First-principles data

glassy InGaZnO4, O atom (bonded to 2 Ga and 1 Zn; 3.87 Å from the defect) at interstitial H (charge +1; as a hydroxyl; nearest metals Zn at 2.4 Å, In at 2.7 Å, In at 2.9 Å, Zn at 2.9 Å and In at 2.9 Å) by HSE06 on r2SCAN geometries (remark: such values missed their lab check; a learned potential made the glass; includes a lasting rearrangement of the glass) => ¹⁷O QCC (C_Q) 4.45 MHz